Compound, Symmetry, Case, lab value, Functional, Remark, Result
Ba2Mg2AsPH2, "P31m, #157", -, -, DFT (PBEsol), -, volume per atom 20.8 Å³/atom
AgRh3Ni5, "Fmm2, #42", -, -, PBEsol+DMFT, -, largest long-lived d-shell local moment in the paramagnetic state 0.350 μ_B; highest instantaneous on-site magnetic moment of the d electrons 1.267 μ_B; quasiparticle mass renormalization 1.838
(110) ScFeAl2 surface, "P4/mmm, #123", 8.3 Å thick, -, rMS-RPBEl, -, work function Φ 3.63 eV
ThRh2B2C, "I4/mmm, #139", -, -, hybrid DFT (HSE06), -, calculated band-gap energy 0.00 eV
HfPtS4, C2/m, -, -, rev-vdW-DF2, -, E_f -1.08 eV/atom
(100) ScRu2Ga2 surface, "P4/mbm, #127", 3.5 Å thick, -, PBEsol+DMFT, -, largest long-lived d-shell local moment in the paramagnetic state 0.093 μ_B; highest instantaneous on-site magnetic moment of the d electrons 1.443 μ_B; quasiparticle mass renormalization 1.145
HfZr2Pd4As4, "P1, #1", -, -, optB88-vdW, -, N(E) within ~0.4 eV of EF 0.243 states/eV per atom
RuNiCu9Al, "P3m1, #156", "neutral vacancy on the Cu sublattice (VCu) (next to 8 Cu), supercell of 36 atoms", -, DFT (PBEsol), -, N(E) within ~0.4 eV of EF 0.666 states/eV per atom
ordered Hf0.25Zr0.75N, "C2/m, #12", "C at the N position (CN) (next to 1 Hf and 5 Zr), C doping level: 25%", -, optB88-vdW, -, N(E) within ~0.4 eV of EF 0.287 states/eV per atom
Ag9Ga2Sn16, "I4mm, #107", middle dopant pair, -, DFT (r2SCAN), doubtful, defect–defect interaction energy (negative if attractive) 0.012 eV
chalcopyrite AgGaS2, I-42d, "N substituting for S, 1 in 16", undoped AgGaS2 (I-42d): band gap = 2.7 eV, hybrid DFT (HSE06), -, calculated largest gap near EF 1.432 eV; calculated energy gap between occupied and unoccupied states 0.420 eV; total magnetic moment per cell 0.999 μ_B; largest atomic spin magnetic moment 0.335 μ_B
ReAl12, "Im-3, #204", "In at the Al position (InAl), In doping level: 8.33%", -, DFT (r2SCAN), -, N(E) within ~0.4 eV of EF 0.237 states/eV per atom